{"formula": "bare tetragonal W2N(001), of the β-Mo2N type", "case": "reaction aniline → NHPh* + H* (by N-H scission, on the surface's metal atoms), supercell area of 1.46 nm²", "xc": "optB88-vdW//r²SCAN+rVV10", "remark": "not checked against measurements; its electronic state is in doubt; the slab has a lower form", "reaction energy before product desorption, relative to the separated reactants [eV]": -3.33}
{"formula": "a-In–Ga–Zn–O with cation ratio In:Ga:Zn = 1:2:1", "case": "O atom (bonded to 1 Ga and 3 Zn; 3.99 Å from the defect) at an O vacancy (charge 0; the missing O was bonded to 1 In and 2 Ga; nearest metals Ga at 1.4 Å, In at 1.7 Å, Ga at 2.9 Å, Zn at 3.3 Å and Ga at 3.4 Å)", "xc": "LAK on r²SCAN geometries", "remark": "such values missed their lab check; a learned potential made the glass", "¹⁷O QCC (C_Q) [MHz]": -3.61}
{"formula": "gas-phase reaction Ru(C2H5)Cp(CO)2 + HOSiH2OSiH2OH → Ru(OSiH2OSiH2OH)Cp(CO)2 + C2H6", "case": "second reactant: a molecular model of a pair of neighbouring silanols; surface modeled: silica", "xc": "PW6B95-D3(BJ)//ωB97X-D3(BJ)", "remark": "not checked against measurements", "enthalpy change of the reaction at 298 K [kJ mol⁻¹]": -34.8}
{"formula": "B(ads) as an atomic adsorbate on Si-terminated NbSi₂(10-12)", "xc": "rev-vdW-DF2", "nearest-neighbour B_ads–Si_surf distance [Å]": 1.98, "nearest-neighbour B_ads–Nb_surf distance [Å]": 2.44}
{"formula": "HfO2", "sg": "P42/nmc", "case": "Sn on Hf's site", "xc": "HSE06", "remark": "this charge state isn't settled", "nearest-neighbor Sn-O distance (charge state +2) [Å]": 1.99, "Sn off-site displacement, q = +2 [Å]": 0.05, "nearest-neighbor Sn-O distance (charge state 0) [Å]": 1.99, "Sn off-site displacement, q = 0 [Å]": 0.03, "nearest-neighbor Sn-O distance (charge state -2) [Å]": 2.36, "Sn off-site displacement, q = -2 [Å]": 0.01}
{"formula": "SiH₃F* → SiH₂F* + H* on Ru/Si-terminated RuSi(110) with the CsCl structure", "xc": "rev-vdW-DF2", "remark": "it probably has a faster way to split", "breaking Si-H bond distance at the TS [Å]": 3.27, "magnitude of the TS imaginary frequency with the slab atoms held fixed [cm^-1]": 480, "Q_ads^TS (Bader, net) [e]": -0.02, "change in forward activation energy on including zero-point energy [eV]": -0.08}
{"formula": "interfacial Cr in the Cu(111)/Si₃N₄(0001) coincidence interface (beta polymorph of Si₃N₄)", "case": "1 solute per 0.50 nm², 9:1 surface unit cell match, twist angle 0°, Si₃N₄ strain -0.3% and -0.3%", "xc": "r2SCAN", "remark": "not checked against measurements; an idealized interface, with no sites tried inside the Si3N4; the conductor would break within itself first; the fracture surfaces are metastable", "free-surface segregation energy of a solute from a substitutional site in bulk Cu to the Cu fracture surface (negative if bound) [eV]": -0.19}
{"formula": "reaction of [Cd(H₂O)₇]²⁺ with C₂H₈N₂ in water to give [Cd(C₂H₈N₂)(H₂O)₄]²⁺ and 3 H₂O", "case": "ligand, in any protonation state: ethylenediamine", "xc": "PBE0-D3(BJ)/SMD//B3LYP-D4 with no outer waters", "remark": "the same calculation in ωB97M-V/SMD missed its lab check; the method's mean absolute error on like measurements is 8.8 log units", "base-10 logarithm of the binding constant K at 25 °C": 14.0}